crystal; system; theory; remark; orientationally averaged ε_∞
La-doped monoclinic HfO2 (P21/c) with La on 18.8% of cation sites and charge-compensating vacancies on 4.69% of O sites; fully relaxed, single Hf26La6O61 SQS; HSE; not checked against measurements; 4.16
Ca-doped monoclinic Hf0.25Zr0.75O2 (P21/c) with Ca on 3.12% of cation sites and charge-compensating vacancies on 1.56% of O sites; fully relaxed, single Zr24Hf7CaO63 SQS; r²SCAN+rVV10; not checked against measurements; 4.75
monoclinic (P21/c) HfO2 with Mg on 6.25% of the cation sites and Ta on 12.5% of the cation sites; stress-free, one quasi-random Hf26Ta4Mg2O64 cell; GGA-PBEsol; not checked against measurements; 5.01
titanium-doped tetragonal-phase HfO2 (P42/nmc), doping level 6.25% of cation sites; in-plane lattice fixed to the polar phase's (001) plane at 0% biaxial strain, most stable orientation of this phase, one Hf30Ti2O64 special quasirandom structure; GGA-PBEsol; "not checked against measurements; the tetragonal cell is distorted, and is tetragonal only on average"; 5.22
Ti-doped monoclinic Hf0.5Zr0.5O2 (P21/c) with 6.25% of cation sites substituted; fully relaxed, single Hf15Zr15Ti2O64 SQS; LDA; not checked against measurements; 5.28
tetragonal (P42/nmc) Hf0.5Zr0.5O2 with Dy on 18.8% of the cation sites and compensating vacancies on 4.69% of the O sites; stress-free, one quasi-random Hf13Zr13Dy6O61 cell; GGA-PBEsol; "not checked against measurements; the tetragonal cell is distorted, and is tetragonal only on average; nearer to cubic than to tetragonal"; 5.16
ZrO2 (Pca2₁) doped with Ce at 3.12% of the cation sublattice; fully relaxed, single Zr31CeO64 SQS; r²SCAN; not checked against measurements; 5.10
m-phase HfO2 (P21/c) containing gallium at 12.5% and niobium at 12.5% of all cations; fully relaxed, single Hf24Ga4Nb4O64 SQS; HSE; not checked against measurements; 4.42
Pca2₁ Hf0.25Zr0.75O2 with 6.25% Sc on cation sites, compensated by vacancies on 1.56% of O sites; fully relaxed, single Zr23Hf7Sc2O63 SQS; LDA; not checked against measurements; 5.36
P21/c monoclinic ZrO2 doped with Ce on 12.5% of cation sites, dopants filling adjacent cation planes in turn, planes normal to b of the polar phase; Zr28Ce4O64 periodic cell, no epitaxial constraint, relaxed lattice; HSE; not checked against measurements; 4.63
polar orthorhombic (Pca21) Hf0.5Zr0.5O2 with Co on 3.12% of the cation sites and compensating vacancies on 1.56% of the O sites; stress-free, one quasi-random Zr16Hf15CoO63 cell; r²SCAN; not checked against measurements; 4.86
Pca2₁ Hf0.5Zr0.5O2 with Al on 12.5% and Nb on 12.5% of the cation sites; fully relaxed, single Hf12Zr12Al4Nb4O64 SQS; GGA-PBEsol; not checked against measurements; 5.33
Cr-doped monoclinic Hf0.5Zr0.5O2 (P21/c) with Cr on 12.5% of cation sites and charge-compensating vacancies on 3.12% of O sites; fully relaxed, single Hf14Zr14Cr4O62 SQS; LDA; not checked against measurements; 5.45
silicon-doped tetragonal-phase Hf0.5Zr0.5O2 (P42/nmc), doping level 6.25% of cation sites; in-plane lattice fixed to the polar phase's (001) plane at +1% biaxial strain, most stable orientation of this phase, one Hf15Zr15Si2O64 special quasirandom structure; GGA-PBEsol; "not checked against measurements; the tetragonal cell is distorted, and is tetragonal only on average"; 5.15
Pca2₁ Hf0.5Zr0.5O2 with 9.38% Ca on cation sites, compensated by vacancies on 4.69% of O sites; fully relaxed, single Zr15Hf14Ca3O61 SQS; r²SCAN+rVV10; "not checked against measurements; a more distorted form of the stress-free polar phase is lower"; 4.68
Pca2₁ Hf0.5Zr0.5O2 with 18.8% Sm on cation sites, compensated by vacancies on 4.69% of O sites; fully relaxed, single Hf13Zr13Sm6O61 SQS; GGA-PBEsol; "not checked against measurements; the polar phase is strongly distorted; a more distorted form of the stress-free polar phase is lower"; 5.12
Er-doped, O-deficient tetragonal HfO2 (P42/nmc) with Er on 18.8% of cation sites and compensating vacancies on 4.69% of O sites; fully relaxed, single Hf26Er6O61 SQS; GGA-PBEsol; "not checked against measurements; the tetragonal cell is distorted, and is tetragonal only on average; the cell is held, and may deform if free; nearer to cubic than to tetragonal"; 4.99
Pca2₁ HfO2 with Al on 3.12% and V on 3.12% of the cation sites; fully relaxed, single Hf30AlVO64 SQS; LDA; not checked against measurements; 5.30
HfO2 (Pca2₁) doped with Si at 3.12% of the cation sublattice; fully relaxed, single Hf31SiO64 SQS; r²SCAN+rVV10; not checked against measurements; 4.69
tetragonal (P42/nmc) Hf0.5Zr0.5O2 with Al on 6.25% of the cation sites and compensating vacancies on 1.56% of the O sites; clamped to the polar phase's (111) plane at +3% biaxial strain, in its own lowest orientation, one quasi-random Hf15Zr15Al2O63 cell; LDA; "not checked against measurements; the tetragonal cell is distorted, and is tetragonal only on average"; 5.17
Pca2₁ ZrO2 with 6.25% Ga on cation sites, compensated by vacancies on 1.56% of O sites; fully relaxed, single Zr30Ga2O63 SQS; HSE; not checked against measurements; 4.62
Y-doped, O-deficient tetragonal Hf0.5Zr0.5O2 (P42/nmc) with Y on 12.5% of cation sites and compensating vacancies on 3.12% of O sites; in-plane lattice fixed to the polar phase's (111) plane at +2% biaxial strain, most stable orientation of this phase, one Hf14Zr14Y4O62 special quasirandom structure; r²SCAN+rVV10; "not checked against measurements; the tetragonal cell is distorted, and is tetragonal only on average"; 4.74
Mn-doped, O-deficient tetragonal ZrO2 (P42/nmc) with Mn on 3.12% of cation sites and compensating vacancies on 1.56% of O sites; fully relaxed, single Zr31MnO63 SQS; r²SCAN; not checked against measurements; 5.05
m-phase HfO2 (P21/c) containing lanthanum at 3.12% and tantalum at 3.12% of all cations; fully relaxed, single Hf30LaTaO64 SQS; r²SCAN; not checked against measurements; 4.58